Calculated properties

When Ta-site Zr in amorphous TaB2 (mean over sites) is calculated with PBEsol on r2SCAN geometries (remark: not checked against measurements; a learned potential made the glass; sites were chosen for an easy hop of the host's atom), the vacancy binding energy, Eb, with a neighbouring Ta vacancy (positive if attractive) is 0.18 eV, the jump barrier into an adjacent tantalum vacancy is 1.81 eV and the vacancy-hop activation energy relative to Ta self-diffusion (migration barrier difference minus binding energy) is -0.34 eV.
When Be on Ta's site in amorphous Ta39Al14N47 (mean over sites) is calculated with r2SCAN meta-GGA (remark: not checked against measurements; a learned potential made the glass; only 1 site gave a value; sites were chosen for an easy hop of the host's atom), the vacancy binding energy, Eb, with a neighbouring Ta vacancy (positive if attractive) is 0.02 eV and the vacancy-hop activation energy relative to Ta self-diffusion (migration barrier difference minus binding energy) is -1.65 eV.
When Ta-site Pt in amorphous Ru37Ta37N26 (mean over sites) is calculated with PBEsol on r2SCAN geometries (remark: not checked against measurements; a learned potential made the glass; only 2 sites gave a value; sites were chosen for an easy hop of the host's atom), the vacancy binding energy, Eb, with a neighbouring Ta vacancy (positive if attractive) is -0.08 eV, the jump barrier into an adjacent tantalum vacancy is 0.78 eV and the vacancy-hop activation energy relative to Ta self-diffusion (migration barrier difference minus binding energy) is -0.69 eV.
When Ta-site Sb in amorphous TaB2 (mean over sites) is calculated with PBEsol on r2SCAN geometries (remark: not checked against measurements; a learned potential made the glass; sites were chosen for an easy hop of the host's atom), the vacancy binding energy, Eb, with a neighbouring Ta vacancy (positive if attractive) is 0.59 eV.
When Ta-site Be in amorphous Ta40W35Si25 (mean over sites) is calculated with r2SCAN meta-GGA (remark: not checked against measurements; a learned potential made the glass; only 2 sites gave a value; sites were chosen for an easy hop of the host's atom), the vacancy binding energy, Eb, with a neighbouring Ta vacancy (positive if attractive) is -0.13 eV, the jump barrier into an adjacent tantalum vacancy is 0.26 eV and the vacancy-hop activation energy relative to Ta self-diffusion (migration barrier difference minus binding energy) is -0.55 eV.
When Cu on Ta's site in amorphous Ru37Ta37N26 (mean over sites) is calculated with RPBE on r2SCAN geometries (remark: not checked against measurements; a learned potential made the glass; only 1 site gave a value; sites were chosen for an easy hop of the host's atom), the vacancy binding energy, Eb, with a neighbouring Ta vacancy (positive if attractive) is -0.43 eV and the vacancy-hop activation energy relative to Ta self-diffusion (migration barrier difference minus binding energy) is -0.59 eV.
We ran r2SCAN meta-GGA on Ta-site Ge in amorphous Ta50Si20N30 (mean over sites) (remark: not checked against measurements; a learned potential made the glass; some hops differ from the host atom's; sites were chosen for an easy hop of the host's atom) and found that its vacancy binding energy, Eb, with a neighbouring Ta vacancy (positive if attractive) is 0.33 eV.
When Au on Ta's site in amorphous Ta50N32O18 (mean over sites) is calculated with RPBE on r2SCAN geometries (remark: not checked against measurements; a learned potential made the glass; only 1 site gave a value; sites were chosen for an easy hop of the host's atom), the vacancy binding energy, Eb, with a neighbouring Ta vacancy (positive if attractive) is -0.63 eV.
When Cu on Ta's site in amorphous Ta4N5 (mean over sites) is calculated with RPBE on r2SCAN geometries (remark: not checked against measurements; a learned potential made the glass; some hops differ from the host atom's; only 1 site gave a value; sites were chosen for an easy hop of the host's atom), the vacancy binding energy, Eb, with a neighbouring Ta vacancy (positive if attractive) is -0.77 eV.
When amorphous TaC with one Ta atom replaced by V (mean over sites) is calculated with RPBE on r2SCAN geometries (remark: not checked against measurements; a learned potential made the glass; some hops differ from the host atom's; sites were chosen for an easy hop of the host's atom), the vacancy binding energy, Eb, with a neighbouring Ta vacancy (positive if attractive) is -0.14 eV and the vacancy-hop activation energy relative to Ta self-diffusion (migration barrier difference minus binding energy) is -0.20 eV.
When P on Ta's site in amorphous Ta50N32O18 (mean over sites) is calculated with r2SCAN meta-GGA (remark: not checked against measurements; a learned potential made the glass; some hops differ from the host atom's; sites were chosen for an easy hop of the host's atom), the vacancy binding energy, Eb, with a neighbouring Ta vacancy (positive if attractive) is -0.29 eV.
We ran PBEsol on r2SCAN geometries on Ta-site Hf in amorphous Ta4N (mean over sites) (remark: not checked against measurements; a learned potential made the glass; some hops don't start from their lowest state; sites were chosen for an easy hop of the host's atom) and found that its vacancy binding energy, Eb, with a neighbouring Ta vacancy (positive if attractive) is 0.31 eV, its jump barrier into an adjacent tantalum vacancy is 0.36 eV and its vacancy-hop activation energy relative to Ta self-diffusion (migration barrier difference minus binding energy) is -0.72 eV.
When Ta-site Nb in amorphous Ta75Si25 (mean over sites) is calculated with PBEsol on r2SCAN geometries (remark: not checked against measurements; a learned potential made the glass; sites were chosen for an easy hop of the host's atom), the vacancy binding energy, Eb, with a neighbouring Ta vacancy (positive if attractive) is 0.04 eV, the jump barrier into an adjacent tantalum vacancy is 0.46 eV and the vacancy-hop activation energy relative to Ta self-diffusion (migration barrier difference minus binding energy) is -0.12 eV.
We ran PBEsol on r2SCAN geometries on Ta-site Ni in amorphous Ni50Ta50 (mean over sites) (remark: not checked against measurements; a learned potential made the glass; only 2 sites gave a value; sites were chosen for an easy hop of the host's atom) and found that its vacancy binding energy, Eb, with a neighbouring Ta vacancy (positive if attractive) is -0.54 eV and its jump barrier into an adjacent tantalum vacancy is 0.54 eV.
We ran PBEsol on r2SCAN geometries on Ta-site Y in amorphous TaB2 (mean over sites) (remark: not checked against measurements; a learned potential made the glass; sites were chosen for an easy hop of the host's atom) and found that its vacancy binding energy, Eb, with a neighbouring Ta vacancy (positive if attractive) is 0.29 eV, its jump barrier into an adjacent tantalum vacancy is 1.33 eV and its vacancy-hop activation energy relative to Ta self-diffusion (migration barrier difference minus binding energy) is -0.93 eV.